According to HSE06, Ca6MgGa in I4/mmm has a density of states within about 0.4 eV of the Fermi energy of 0.634 states/eV per atom.

According to OFR2, the (010) surface of Ga4BNP4 in Cm (5.4 Å film) has an ionization energy of 5.34 eV.

At the r2SCAN+D3(BJ) level, the (11-20) surface of MgCdHg3S5 in R3m (8.3 Å film) shows an electron affinity of 4.47 eV.

At the mTASK level, a neutral vacant Ga site (Vac_Ga) (site 2 of 5) in Ga5N4P in R3m (calculated in a cell of 30 atoms) shows a density of states within about 0.4 eV of the Fermi energy of 0.256 states/eV per atom.